Simulation summary

Q: What does r²SCAN give for a cadmium substitutional on aluminum in Cu$_{2}$ZnAlSe$_{4}$ (I$\bar{4}$2m, tetragonal) (substitution level 1/4)?
A: The lattice parameter along the a axis is 5.535 Å, the c-axis length is 11.43 Å, the average distance from the impurity site to the 4 nearest atoms is 2.601 Å and the change in average atomic volume is 1.403 %.

Q: What does r²SCAN+D3(BJ) give for a mercury substitutional on indium (4-fold site) in ordered In$_{1.5}$Al$_{0.5}$Se$_{3}$ (Cm, monoclinic) (substitution level 1/12)?
A: The lattice parameter along the a axis is 6.882 Å, the lattice constant b is 3.913 Å, the c-axis length is 19.35 Å, the average distance from the impurity site to the 4 nearest atoms is 2.700 Å and the change in average atomic volume is -0.073 %.